According to DFT-r2SCAN, SrLaON (space group R3m) has a quadrupole coupling size (La) of 41.0 MHz, a highest NQR line (La) of 8.79 MHz, a field gradient Vzz (O) of -0.53 ×10²¹ V/m², a field gradient's asymmetry (O) of 0.00, a quadrupole coupling size (O) of 0.325 MHz and a highest NQR line (O) of 0.098 MHz.